DFT results

r2SCAN+rVV10 gives t-phase Hf0.5Zr0.5O2 (P42/nmc) with 6.25% Sc (cation-site basis) and 1.56% compensating O vacancies (O-site basis) (Hf15Zr15Sc2O63 SQS supercell, one configuration, matched to the polar phase's (111) plane at -3% biaxial strain, own lowest-energy orientation) (remark: the tetragonal cell is distorted, and is tetragonal only on average) a volume per cation site of 34.03 Å³ and a mean in-plane stress (positive if tensile) of 0.1 GPa.
r2SCAN+rVV10 predicts that Mg-Ta co-doped h-BN-like AlN (25% Mg, 12.5% Ta of cation sites), constrained to be planar (-1% biaxial strain relative to the wurtzite phase's (0001) plane, one Al30Mg12Ta6N48 SQS cell) has a volume per cation site of 19.85 Å³, a c/a ratio of 1.419 and a mean in-plane stress (positive if tensile) of -33.4 GPa.
r2SCAN+rVV10 predicts that monoclinic (P21/c) Hf0.5Zr0.5O2 with Ga on 6.25% of the cation sites and compensating vacancies on 1.56% of the O sites (clamped to the polar phase's (001) plane at -2% biaxial strain, in its own lowest orientation, one quasi-random Hf15Zr15Ga2O63 cell) has a volume per cation site of 33.52 Å³ and a mean in-plane stress (positive if tensile) of -8.5 GPa.
r2SCAN+rVV10 predicts that boron-doped wurtzite AlN (16.7% of cation sites) ((0001) film, equibiaxial strain 0%, one SQS realization, cell contents Al40B8N48) has a volume per cation site of 19.10 Å³, a c/a ratio of 1.604, a mean internal parameter u of 0.3813 and a mean in-plane stress (positive if tensile) of 0.0 GPa.
r2SCAN+rVV10 gives the polar Pca2₁ phase of Hf0.5Zr0.5O2 with 3.12 cat.% Mg and compensating vacancies on 1.56% of O sites (Zr16Hf15MgO63 SQS supercell, one configuration, matched to the polar phase's (111) plane at +2% biaxial strain, own lowest-energy orientation) a volume per cation site of 34.28 Å³ and a mean in-plane stress (positive if tensile) of 6.7 GPa.
r2SCAN+rVV10 gives Si-substituted Pca2₁ Hf0.5Zr0.5O2, 6.25% of cation sites (Hf15Zr15Si2O64 SQS supercell, one configuration, matched to the polar phase's (111) plane at -2% biaxial strain, own lowest-energy orientation) a volume per cation site of 32.76 Å³ and a mean in-plane stress (positive if tensile) of -6.6 GPa.
r2SCAN+rVV10 predicts that polar o-HfO2 co-doped on the cation sublattice with Al (6.25%) and Ta (6.25%) (σ = 0, Hf28Al2Ta2O64 SQS (one configuration), homogeneous P reversal through Pbcm, O anions traversing the metal planes) has a volume per cation site (at the transition state) of 31.86 Å³ and a computed band gap (at the transition state) of 4.18 eV.
r2SCAN+rVV10 predicts that wurtzite AlN with Lu on 8.33% of the cation sites ((0001) film at -3% biaxial strain, one quasi-random Al44Lu4N48 cell) has a volume per cation site of 20.75 Å³, a c/a ratio of 1.669, a mean internal parameter u of 0.3746 and a mean in-plane stress (positive if tensile) of -14.3 GPa.
r2SCAN+rVV10 predicts that polar o-HfO2 co-doped on the cation sublattice with Sc (3.12%) and Nb (3.12%) (σ = 0, Hf30ScNbO64 SQS (one configuration), homogeneous P reversal through Pbcm, O anions traversing the metal planes) has a volume per cation site (at the transition state) of 32.20 Å³ and a computed band gap (at the transition state) of 3.78 eV.
r2SCAN+rVV10 predicts that zinc blende Ga0.75Sc0.25N doped with 25% Al on the cation sites (stress-free, Ga24Sc12Al12N48 SQS supercell, one configuration) has a volume per cation site of 23.57 Å³.
r2SCAN+rVV10 gives orthorhombic HfO2 (Pbcn, nonpolar) doped with 12.5 cation% V and 6.25 anion% N (stress-free, Hf28V4O60N4 SQS supercell, one configuration) a volume per cation site of 35.53 Å³.
r2SCAN+rVV10 gives the polar Pca2₁ phase of Hf0.5Zr0.5O2 with 6.25 cat.% Yb and compensating vacancies on 1.56% of O sites (σ = 0, Hf15Zr15Yb2O63 SQS (one configuration), homogeneous P reversal through Pbcm, O anions traversing the metal planes) (remark: 4f levels left out) a volume per cation site (at the transition state) of 33.01 Å³ and a computed band gap (at the transition state) of 3.73 eV.
r2SCAN+rVV10 predicts that the polar Pca2₁ phase of ZrO2 with 6.25 cat.% Ba and compensating vacancies on 3.12% of O sites (zero external stress, single Zr30Ba2O62 SQS cell, lowest-lying free (unconstrained) switching path found, 32-f.u. cell) has a volume per cation site (at the transition state) of 34.21 Å³ and a computed band gap (at the transition state) of 4.16 eV.
r2SCAN+rVV10 gives polar orthorhombic (Pca21) Hf0.5Zr0.5O2 ((111) film at -3% biaxial strain, one quasi-random Hf16Zr16O64 cell, uniform polarization reversal with oxygen crossing the cation planes, through Pbcm) a volume per cation site (at the transition state) of 31.76 Å³ and a computed band gap (at the transition state) of 4.36 eV.
r2SCAN+rVV10 predicts that Si-substituted Pca2₁ HfO2, 6.25% of cation sites ((001) film with εxx = εyy = -2% in the film plane, one Hf30Si2O64 SQS supercell, homogeneous reversal via space group Pbcm, O atoms traversing the cation planes) has a volume per cation site (at the transition state) of 31.70 Å³ and a computed band gap (at the transition state) of 4.58 eV.
r2SCAN+rVV10 gives tetragonal (P42/nmc) ZrO2 with C on 6.25% of the cation sites (stress-free, one quasi-random Zr30C2O64 cell) (remark: the tetragonal cell is distorted, and is tetragonal only on average) a volume per cation site of 33.78 Å³.
r2SCAN+rVV10 gives antipolar o-HfO2 (Pbca) with 3.12% of cation sites occupied by In and 3.12% by Nb (stress-free, Hf30InNbO64 SQS supercell, one configuration) a volume per cation site of 32.86 Å³.
r2SCAN+rVV10 predicts that chromium-doped wurtzite AlN (50% of cation sites) (no applied stress, one quasirandom Al24Cr24N48 supercell, single-domain homogeneous reversal by way of the h-BN-type structure) (remark: an electronic state is unsure) has a volume per cation site (at the transition state) of 20.82 Å³ and a c/a ratio (at the transition state) of 1.319.
r2SCAN+rVV10 gives magnesium- and silicon-codoped wurtzite AlN, with 16.7% and 16.7% of cation sites occupied, respectively ((0001) film, equibiaxial strain -3%, one SQS realization, cell contents Al32Mg8Si8N48) a volume per cation site of 20.05 Å³, a c/a ratio of 1.677, a mean internal parameter u of 0.3735 and a mean in-plane stress (positive if tensile) of -15.1 GPa.
r2SCAN+rVV10 gives magnesium- and tantalum-codoped wurtzite AlN, with 16.7% and 8.33% of cation sites occupied, respectively ((0001) film, equibiaxial strain +3%, one SQS realization, cell contents Al36Mg8Ta4N48) a volume per cation site of 22.70 Å³, a c/a ratio of 1.492, a mean internal parameter u of 0.3968 and a mean in-plane stress (positive if tensile) of 10.0 GPa.
r2SCAN+rVV10 gives the polar Pca2₁ phase of Hf0.5Zr0.5O2 with 18.8 cat.% Gd and compensating vacancies on 4.69% of O sites (stress-free, Hf13Zr13Gd6O61 SQS supercell, one configuration) (remark: the polar phase is strongly distorted; a more distorted form of the stress-free polar phase is lower) a volume per cation site of 34.78 Å³ and a mean polar displacement of the anions from their fluorite sites of 0.186 Å.
r2SCAN+rVV10 predicts that the wurtzite polymorph of AlN ((0001) film biaxially strained by +1%, P reversal in 48 f.u., lowest path found, path unconstrained) has a volume per cation site (at the transition state) of 21.30 Å³, a c/a ratio (at the transition state) of 1.597 and a computed band gap (at the transition state) of 4.30 eV.
r2SCAN+rVV10 predicts that wurtzite GaN with Fe on 8.33% of the cation sites (stress-free, one quasi-random Ga44Fe4N48 cell) has a volume per cation site of 22.69 Å³, a c/a ratio of 1.628, a mean internal parameter u of 0.3769 and a net spin moment of the cell (from a start with parallel spins) of 20 μB.
r2SCAN+rVV10 predicts that the noncentrosymmetric orthorhombic Pca2₁ polymorph of ZrO2 ((001) film at -3% in-plane biaxial strain, single-domain switching, cross-plane oxygen motion through Pbcm) has a volume per cation site (at the transition state) of 32.34 Å³ and a computed band gap (at the transition state) of 4.22 eV.